{"formula": "monoclinic ZrO₂", "case": "Hf-La pair (Hf_Zr–La_Zr), charge -1, atom: O with 2 Zr at 1.98 to 2.09 Å and 1 La at 2.26 Å, 2.3 Å from the defect", "xc": "r2SCAN", "QTAIM atomic charge of O in the ground state [e]": -1.29, "change in O Bader charge relative to the perfect crystal [e]": 0.01}
{"formula": "the aqueous cleavage of the Si-Si bond of Si(SiH3)3-SiH3 (a cluster model of silicon) by HF with H3O⁺", "case": "3 further explicit waters, etchant at 1 mol/L, its parts already together, direct path with no adduct", "xc": "r2SCAN-D4/SMD//B3LYP-D4", "remark": "this method missed its lab check", "largest free energy barrier at 25 °C measured from the reactants or any preceding minimum [kJ/mol]": 176.4, "log10 of the Eyring rate constant per bond (s⁻¹) at 25 °C and 1 M preassociated etchant": -18.1}
{"formula": "β-Si3N4(0001) with 6.0 Si-H and 6.0 NH per nm²", "case": "Hf atom (bonded to H and 4 Cl) of intact adsorbed HfCl4, θ = 0.67 nm⁻²", "xc": "HSE06 ΔSCF on r2SCAN+rVV10 geometries", "remark": "its lab check passed, but had no case like this; its calibration, in a metal, may not carry over; less sure, as electrons probably drifted into a level that the hole pulls down; less sure for a transition metal in a compound", "Hf 4f7/2 core ionization energy (relative to the vacuum level of the surface with no adsorbate, calibrated using one experimental peak) [eV]": 22.69}
{"formula": "rock salt ZnO with Li on 16.7% of the cation sites and In on 16.7% of the cation sites", "case": "stress-free, one quasi-random Zn32Li8In8O48 cell", "xc": "r2SCAN+rVV10", "CN_eff(O)": 5.9, "average bond length of O [Å]": 2.145}
{"formula": "H abstraction from HCHO* forming HCO* and H* on Ru(0001) functionalized with 2.5 acac per nm²", "case": "1.59 nm² cell, acac: acetylacetonate", "xc": "r2SCAN+rVV10//rev-vdW-DF2", "remark": "not checked against measurements; an adsorbed state may be short-lived", "surface reaction energy ΔE, each adsorbate in its own cell [eV]": -0.43}
{"formula": "bare a-InGaZnO₄ surface", "case": "one impact of a neutral 35 eV Ar atom, perpendicular incidence, impact site 0.1 Å from the centre of the largest hollow among the top atoms, path missing O (1.8 Å below the top) by 1.13 Å and Zn (2.4 Å below the top) by 1.83 Å, slab temperature 0 K", "xc": "r2SCAN molecular dynamics", "remark": "one trajectory, not a mean; a learned potential made the glass", "final kinetic energy of the remaining atoms after 432 fs [eV]": 10.50, "ΔE_pot(t_end = 432 fs) [eV]": 11.90, "energy dissipated by the damping representing the surrounding solid by the end of the 432 fs run [eV]": 10.43}
{"formula": "amorphous In-Ga-Zn oxide (In:Ga:Zn = 2:1:3)", "case": "H atom (neighbours In at 1.82 Å (which has 4 O), Zn at 1.83 Å (4 O); nearest O at 2.49 and 2.54 Å; H at 2.17 Å) at an O vacancy holding two H (charge 0; as two H on metals; the missing O was bonded to 3 In and 1 Zn; nearest metals In at 2.0 Å, Zn at 2.3 Å, In at 2.5 Å, In at 2.5 Å and Zn at 2.6 Å)", "xc": "HSE06 on r2SCAN geometries", "remark": "such values missed their lab check, which had only other elements; a learned potential made the glass", "C_Q (e²qQ/h) of ²H [MHz]": 0.043, "quadrupolar asymmetry": 0.60}
{"formula": "hydrogenated amorphous silicon carbide (SiC:H) with 42% H (modelled as Si40C44H60)", "case": "reaction Si-H + H2S → Si-SH + H2 of one molecule with one Si-H bond, at one 1.5 Å bond picked for a low transition state, with the attacked Si bonded to 1 H and 3 C, and the leaving H to 1 Si", "xc": "r2SCAN+rVV10", "remark": "this method missed its lab check on reaction energies; the glass is a bond-switching model", "final-state energy relative to the free reactant molecule and pristine glass (by-product in the gas phase, negative if exoergic) [eV]": -0.48}
{"formula": "reaction 2 Ni(dmap)2(g) + 4 SiHCl3(g) → Ni2Si(s) + 4 CH3N(CH3)CH2C(CH3)O(g) + 3 SiCl4(g) + 4 H2(g)", "case": "dmap: 1-dimethylamino-2-propoxide", "xc": "rev-vdW-DF2", "remark": "this method missed its lab check, putting depositions too far uphill", "reaction energy from total electronic energies [eV]": 0.43, "ΔG_rxn (200 °C, each gas at 1 bar) [eV]": -4.34, "ΔG_rxn (300 °C, each gas at 1 bar) [eV]": -5.19, "ΔG_rxn (400 °C, each gas at 1 bar) [eV]": -6.03}
{"formula": "the gas-phase dissociative ionization e⁻ + Ni(allyl)(hfac) → Ni(allyl)⁺ + hfac + 2 e⁻", "case": "hfac: hexafluoroacetylacetonato", "xc": "B2GP-PLYP-D3(BJ)//ωB97X-D3(BJ)", "remark": "not checked against measurements", "thermochemical reaction threshold ΔE(0 K) [eV]": 11.39}
{"formula": "gas-phase formation of WClF₄ and HCl from WCl₂F₃ and HF by protonolysis", "xc": "r2SCAN-D4//ωB97X-D3(BJ)", "remark": "the same calculation in ωB97M-V missed its lab check on transition metals' reaction enthalpies; strong spin-orbit coupling is left out", "ΔH of reaction at 298 K [kJ/mol]": -9.1}
{"formula": "amorphous In2O3", "case": "O atom (bonded to 4 In; 3.56 Å from the defect) at an O vacancy (charge +2; the missing O was bonded to 4 In; nearest metals In at 2.5 Å, In at 2.5 Å, In at 2.5 Å, In at 2.7 Å and In at 3.5 Å)", "xc": "r2SCAN", "remark": "not checked against measurements; a learned potential made the glass; without the cell's charged background, about 0.2 eV higher per unit of positive charge; with the core hole its sign may differ", "initial-state O 1s core-level binding energy shift relative to the O average in the defect-free film [eV]": 0.31, "initial-state oxygen 1s core-electron binding energy minus that of the same atom without the defect [eV]": 0.25}
{"formula": "GaAlAs₂:Be (P-4m2, [Be] = 3.4×10²⁰ cm⁻³, 3.12% of Al sites)", "case": "long-range-ordered alloy, regularly spaced neutral dopants, constrained to the pristine r2SCAN cell, no SO coupling", "xc": "TASK on r2SCAN geometries", "remark": "the same calculation in HSE06 missed its lab check", "calculated doped-minus-undoped band gap difference using the host-like band edges [eV]": -0.025}
{"formula": "zinc-blende GaP", "sg": "F-43m", "case": "Te on P's site next to a vacancy of Ga, charge -1, spin 1/2, about Cs symmetry, nucleus: Ga with 4 P at 2.35 to 2.38 Å, 2.35 Å from the atom with the most spin, mean of 2 alike", "xc": "PBEsol on HSE06 geometries", "spin density integrated over the atom's Voronoi cell [electrons]": 0.012}
{"formula": "Br-covered Si(111) with one adatom bound to each topmost Si", "case": "etch step (*Si)3SiBr + NH3(g) → (*Si)3Si(NH2) + HBr(g) (NH3 replacing Br), periodic slab with a lateral area of 1.15 nm²", "xc": "transition-state theory on r2SCAN+rVV10", "remark": "this method missed its lab check on barriers", "log10 reaction rate (s⁻¹ per free site, from gas, 1 Torr, 25 °C)": -23.1, "log10 reaction rate (s⁻¹ per free site, from gas, 1 Torr, 250 °C)": -12.6, "log10 reaction rate (s⁻¹ per free site, from gas, 1 Torr, 600 °C)": -7.0, "log₁₀ of the surface reaction rate constant k (s⁻¹) from the adsorbed state at 25 °C": -16.8}
{"formula": "TiB₂", "sg": "P6/mmm", "case": "Au in an interstitial position", "xc": "optB86b-vdW on r2SCAN geometries", "remark": "not checked against measurements; may not be converged with the cell's size; it pushes an atom of B off its site", "dissolution energy of Au, referenced to bulk Au [eV]": 11.21}
{"formula": "bare rutile TiO₂(110)", "case": "ordered monolayer of the sulfonic acid C18H38O3S (R-SO3H → RSO3* + H*, R = octadecyl, H* on a surface anion), molecular coverage 5.23 nm⁻², 2 per periodic cell", "xc": "rev-vdW-DF2", "remark": "this kind of calculation missed its lab check; sensitive to the slab's thickness; such tilts were far too large; not every molecule is bonded to the surface; protons moved, so the layer isn't quite the equation's product", "mean polar angle of the tail axes w.r.t. the surface normal [deg]": 26}
{"formula": "tetragonal SrTiO₃", "sg": "I4/mcm", "case": "vacancy on the Ti sublattice, N↑ − N↓ equivalent to 1 μB at q = -1 and 0 μB at q = -2, higher-lying local minimum at q = -2", "xc": "r2SCAN", "remark": "one charge is never the lowest (negative U); depends on the cell's size; may include a distortion of the host itself; from an extrapolated curve; such values missed their lab check", "energy released on relaxing charge state -1 from the equilibrium geometry of charge state -2 to its own [eV]": 1.16, "Huang–Rhys factor S for relaxation in charge state -1 from the geometry of charge state -2": 34}
{"formula": "Cu₃Sn", "sg": "Pmmn", "case": "cleavage along the (001) plane, Strukturbericht D0_a, cell axes ordered b < c < a, separation between atomic layers spaced 1.51 Å, both fracture surfaces Sn-terminated", "xc": "RPBE on rescaled r2SCAN geometries", "remark": "not checked against measurements", "relaxed work of separation W_sep in the 1×1 surface cell (both surfaces combined) [J m-2]": 1.175, "unrelaxed work of separation (both surfaces combined) [J m-2]": 1.245, "ideal cleavage strength (rigid separation, estimated at the opening where the r2SCAN stress peaks) [GPa]": 9.33}
{"formula": "Al(CH₂CHCH₂)Cl₂ on Al-terminated Ni₂Al₃(101̄1)", "xc": "detailed balance with unit sticking on RPBE//rev-vdW-DF2", "remark": "the same calculation in rev-vdW-DF2 missed its lab check on binding energies", "log10 k_des(200 °C) in s⁻¹": 2.6, "log10 k_des(300 °C) in s⁻¹": 5.5, "log10 k_des(400 °C) in s⁻¹": 7.5}
{"formula": "Cu", "sg": "Fm3̄m", "case": "self-supporting film (orientation (111), thickness 1.24 nm), slab of 6 atomic layers, ordered Cl adlayer (9 atoms/nm²) on the top surface, 300 K, transport along [101̄]", "xc": "PBEsol on rescaled r2SCAN geometries", "remark": "not checked against measurements; the adsorbed atoms are so close that they probably repel and overlap", "ballistic-limit G/W [G₀/nm]": 16.2, "ballistic conductance per unit cross-sectional area [×10¹⁵ S/m²]": 1.02, "ballistic conductance per unit area normalised by its bulk value": 0.858, "(σ/τ)/(σ/τ)_bulk at equal constant τ": 0.657, "fraction of the adsorbate-free film's ballistic conductance along the same lattice direction": 0.834}
{"formula": "wurtzite AlN", "sg": "P6₃mc", "case": "Ge-O pair (Ge_Al–O_N), Cs geometry, charge q = 0", "xc": "RPBE at r2SCAN's lattice", "mean separation of the defect's oxygen atom from 3 neighbouring aluminum atoms [Å]": 1.811}
{"formula": "gas-phase abstraction Rh(EtCp)(chd) + H → Rh(cyclo[CH2CHCHCHCHCH])(EtCp) + H2", "case": "chd: 1,3-cyclohexadiene", "xc": "r2SCAN-D4//ωB97X-D3(BJ)", "remark": "the same calculation in ωB97M-V missed its lab check on transition metals' reaction enthalpies", "ΔH of reaction at 298 K [kJ/mol]": -96.6}
{"formula": "stibnite Sb₂S₃", "case": "B in an interstitial position", "xc": "r2SCAN+rVV10", "nearest-neighbour B–S distance, charge state +3 [Å]": 1.92, "nearest-neighbour B–S distance, charge state +1 [Å]": 1.90, "nearest-neighbour B–S distance, charge state -1 [Å]": 1.87}
{"formula": "4H-SiC(0001) with each outermost Si capped by one OH", "case": "F atom (in F5W; bonded to W) of the adsorbed product of the step O-H* + WF6 → O-WF5* + HF, θ = 1.02 nm⁻²", "xc": "PBEsol ΔSCF on r2SCAN+rVV10 geometries", "remark": "not checked against measurements; an idealized termination; the product may have lower forms; less sure, as electrons probably drifted into a level that the hole pulls down", "ΔBE(F 1s) vs. F bonded to W in WF₆(g) [eV]": -3.33}
{"formula": "amorphous In-Zn oxide (In:Zn = 1:1)", "case": "O atom (neighbours Zn at 1.99 Å (which has 4 O), Zn at 2.05 Å (4 O), Zn at 2.06 Å (4 O), In at 2.26 Å (5 O)), defect-free, quenched sample 6", "xc": "HSE06 ΔSCF on r2SCAN geometries", "remark": "not checked against measurements; a learned potential made the glass", "O 1s binding energy relative to the average for oxygen in the defect-free film [eV]": -0.01}
{"formula": "reaction Al(CH₃CH(CH₂)CH₃)F* → Al(CH₃CH(CH₂)CH₃)* + F* on Al-terminated D023-ZrAl₃(110)", "xc": "rev-vdW-DF2", "remark": "this method puts whole depositions too far uphill", "surface reaction energy ΔE, each adsorbate in its own cell [eV]": 0.22}
{"formula": "the aqueous cleavage of the Si-O bond of SiF3-OSiH3 (a cluster model of SiO2) by water", "case": "4 further explicit waters, in pure water, an alternative to the lowest path found, associative path", "xc": "LC-ωPBE-D3(BJ)/SMD//B3LYP-D4", "remark": "this method missed its lab check", "largest free energy barrier at 25 °C measured from the reactants or any preceding minimum [kJ/mol]": 38.0}
{"formula": "NbAs", "sg": "I41md", "case": "free-standing 2.95 nm thick (001) film, 20 atomic layers, unlike faces with the top one Nb-terminated, with 8.3 N atoms/nm² adsorbed in an ordered layer on the top face", "xc": "RPBE on rescaled r2SCAN geometries", "remark": "this method missed its lab check on elements' work functions", "(Φ_top + Φ_bottom)/2 [eV]": 5.69}
{"formula": "post-reaction complex of the gas-phase silylation Zr(N(CH₃)₂)4 + SiH₄ → Zr(N(CH₃)₂)3(SiH₃) + HN(CH₃)₂", "case": "S = 0", "xc": "r2SCAN-D4//ωB97X-D3(BJ)", "remark": "not checked against measurements", "enthalpy relative to the separated reactants at 298 K [kJ/mol]": 19.3}
{"formula": "AlI₃ adsorbed on the I-precovered (3.3 nm⁻²), Al/Co-terminated CoAl(110) surface", "case": "simulation cell of 0.91 nm² in the surface plane", "xc": "optB88-vdW//rev-vdW-DF2", "remark": "the same calculation in rev-vdW-DF2 missed its lab check on clean surfaces; an adsorbate has partly split; it may split as it lands; a ligand has nearly left the adsorbed molecule", "change in adsorption energy relative to the clean surface (positive = weaker binding) [eV]": 0.68}
{"formula": "step Ti(CH₃)Cl₃* + H* → Ti(CH₃)Cl₂* + HCl* on Al-terminated Al₃Ti(110) at a pre-existing H coverage of 17.1 per nm²", "case": "simulation cell of 1.4 nm² in the surface plane", "xc": "rev-vdW-DF2", "remark": "this method missed its lab check on clean surfaces' barriers; the barrier may be too high, as the path starts above the reactants' lowest state; the surface itself rearranges; the layer rearranges into a higher form than its reference, and a lower one may exist; the search may have missed a lower arrangement of the layer; a lower path, on which other bonds change too, may exist", "transition-state energy relative to the separately adsorbed reactants [eV]": 2.27}